DFT results

DFT (r2SCAN) run on gallium antimonide (GaSb) (F4̄3m), missing gallium atom in the gallium-terminated core of the 90° Shockley partial, Burgers vector 1/6⟨112⟩, line along ⟨110⟩, glide plane (111), core structure: glide set, with the double-period reconstruction, one defect per 17.3 Å of line finished: distance of the lowest-energy site from the dislocation core centre, charge state +1 = 0.9 angstrom, Voronoi excess volume, before segregation, of its most favourable core site at charge +1 = -4.4 %